First-principles data

hexagonal Ge₃C (P6̄m2), (112̄0) face, d_slab = 9.0 Å | LDA (remark: doubtful: it includes the strain energy of another functional's geometry) | γ_surf: 0.08 J/m^2
Sn2S3Se (P2/m), Cl substituting for Se, 1 in 4 | PBE+D3(BJ) | substitution energy: -0.61 eV